DFT results

formula	system	functional	remark	result
thermal ALD of Mo on Mo(321) using Mo(N(CH₃)₂)4 and N₂H₄	doses: 10 Pa for 2 s then 100 Pa for 10 s, with 5 s purges	a mean-field microkinetic model on rev-vdW-DF2 (worse than guessing on published processes)	this model missed its lab check; every site acts as a step edge in the model; the model has no sink for the precursor's carbon, so any that stays limits growth; saturation is unsure, as dense layers rebuild the surface; no growth of Mo, with solid C favoured; that may be false, as this functional puts deposition too far uphill	net GPC (Mo, 100 °C) 0.00 atoms/nm²; net GPC (Mo, 200 °C) 0.00 atoms/nm²
MoCl₅/SiH₃N(CH₃)₂ thermal ALD of Mo₃Si (MoCl₅ dosed first) on Si-terminated Mo₃Si(110)	doses: 10 Pa for 2 s then 100 Pa for 10 s, with 5 s purges	a mean-field microkinetic model on RPBE//rev-vdW-DF2 (worse than guessing on published processes)	this model missed its lab check; some by-products' volatility is assumed; saturation is unsure, as dense layers rebuild the surface; no growth of Mo3Si; that may be false, as this functional puts deposition too far uphill; the amount may depend on the film's assumed reach; not yet steady	net GPC (Mo, 100 °C) 0.00 atoms/nm²; net GPC (Si, 100 °C) 0.00 atoms/nm²